Simulation summary

Task: estimate the transition-state theory on rev-vdW-DF2//r2SCAN+rVV10 (no better than guessing on published processes) result for the initial uptake of bis(acetylacetonato)dicarbonylruthenium after the inhibitor aniline (100 Pa; a full layer wherever it stays) on bare Ru(0001) versus methylated amorphous SiO2 (a model of SiOCH), with 2.8 Si-CH3 and 1.4 OH per nm² (precursor at 10 Pa) (remark: this method missed its lab check on sticking probabilities; first steps on ideal surfaces, not a film's selectivity; one patch of a glass that a learned potential made; the limits are for a further step that takes 1 s or no time; the slab may have a lower form; this approach missed its lab check on selectivity; uptake on Ru(0001) may be too high; uptake on SiOCH is rough).
Answer: lower bound on log10(r_uptake on Ru(0001) / r_uptake on SiOCH) at 350 °C 7.9 and upper bound on log10 of the uptake-rate ratio, Ru(0001) to SiOCH, at 350 °C 10.7